Calculated properties

We ran r2SCAN+D4 on rhombohedral ClOY (orbitals: Cl O Y) and found that its contribution of yttrium d orbitals to the top of the valence band of an isolated single layer is 2 %, its Cl s-projected share of the lowest unoccupied states of the isolated monolayer is 0.0 %, its Cl p contribution to the monolayer conduction band minimum is 4 %, its O s-projected share of the lowest unoccupied states of the isolated monolayer is 0.0 %, its O p contribution to the monolayer conduction band minimum is 10 % and its Y s-projected share of the lowest unoccupied states of the isolated monolayer is 0.0 %.
When MoClF2 (space group Imma) is calculated with r2SCAN, the volume per atom is 16.5 Å^3/atom.
When B12Ce (space group Fm-3m, No. 225) is calculated with r2SCAN, the net magnetization is 0.00 Bohr magnetons per atom.
When As2F7La3Mn2 (space group P4mm, No. 99) is calculated with r2SCAN+U, the volume per atom is 20.2 Å^3/atom.